Computed values

Formula, Space group, System, Method, Remark, Result, measured
potassium tellurite, Cc, -, LDA, -, harmonic average of the effective mass of holes over crystal directions 2.883 m_e, -
Sr2YAuO6, Fm-3m, -, PBEsol, without LO-TO splitting, highest phonon wavenumber at q = 0 (without LO–TO splitting) 783 cm⁻¹, -
TiTaCr4, F-43m, -, HSE06, -, calculated band gap 0.00 eV, -
MgCdHg2Te4, Cm, -, M06-HF, -, calculated minimum direct band gap 5.440 eV, -
MgSnAsP, I212121, -, r²SCAN, -, lowest optical phonon frequency at Γ (imaginary shown as negative) 79.15 cm⁻¹; average high-frequency dielectric constant 8.886; direction-averaged n(0) 2.981, -
strontium carbonate, R3m, -1% uniaxial strain along [1-100], PBEsol, -, static k value 8.5, "unstrained SrCO3 (phase not stated): static permittivity 8.85 (291 K, at 0.2 MHz)"
InAl2N3, P3m1, -, PBEsol, -, mean atomic volume 12.0 Å3/atom, -
MgBeGe2P4, I-4, -2% biaxial strain in the (110) plane, SCAN0, -, calculated minimum direct band gap 2.463 eV, -
Bi3Sb2Te, P-3m1, -, PBEsol, -, D_calc 8.740 g/cc; mean NN distance 3.139 Å; lattice parameter along the a axis 4.525 Å; c 10.69 Å; mean bond length between the Bi site and its 6 nearest neighbours 3.163 Å, -
In2Ga4N3Sb3, P3m1, -, r²SCAN, -, lowest optical phonon frequency at Γ (imaginary shown as negative) 27.02 cm⁻¹, -
VBrCl, P3m1, -, rVV10, not the ground state, mean atomic volume 23.7 Å3/atom, -
PdCuIn2, Fm-3m, -, HSE12s, -, lowest optical phonon frequency at Γ (imaginary shown as negative) 88.64 cm⁻¹, -
NiAuSn4, P4/mmm, -, PBEsol, -, calculated band gap 0.00 eV, -
InGa3Sb2As2, R3m, -, PBEsol, -, D(E) averaged from about 0.2 eV below to about 0.2 eV above EF 0.035 states/eV per atom, -
AgZnIn, F-43m, -, LDA, without LO-TO splitting, highest phonon wavenumber at q = 0 (without LO–TO splitting) 164 cm⁻¹, -
SnAsS3, R-3, -, optB88-vdW, -, compression modulus 26 GPa, -
Ti2InN, R-3m, on the lattice of Hf2InN, r²SCAN+SOC, -, D(E) averaged from about 0.2 eV below to about 0.2 eV above EF 0.641 states/eV per atom; mean Fermi speed 2.804 10⁵ m/s, -
Pb3Sn2SeTe4, I4mm, -, HSE06, -, calculated band gap 0.52 eV, -
Ba2PtO4, Pbam, -, vdW-DF-cx, -, calculated band gap 0.52 eV, -
ScZr3O, Pm-3m, -, MACE-MPA-0 (machine-learned potential), -, longitudinal wave velocity of the polycrystalline aggregate 5.562 km s⁻¹; transverse elastic wave velocity in the polycrystal 3.123 km s⁻¹; θD^el 388.8 K, -
Pd2PtAl3, P4/mmm, -, HSE06, -, enthalpy of formation -1.07 eV/atom, -
lithium metasilicate, Cc, -, r²SCAN+D3(BJ)-ATM, doubtful: it includes the strain energy of another functional's geometry, enthalpy of formation -2.73 eV/atom, Li2SiO3 (Cmc21): formation enthalpy -1648.1 kJ/mol (298 K)
TiIr, Cmcm, -, PBEsol, -, D(E) averaged from about 0.2 eV below to about 0.2 eV above EF 0.870 states/eV per atom; Voigt–Reuss–Hill shear modulus 87.11 GPa; Hill-averaged Young's modulus 233.9 GPa; total energy with respect to the Cmmm structure 5.66 meV/atom; Poisson's ratio (Hill) 0.343; longitudinal wave velocity of the polycrystalline aggregate 5.162 km s⁻¹, -
TiNb2, P63/mmc, -, HSE06, -, enthalpy of formation 0.13 eV/atom, -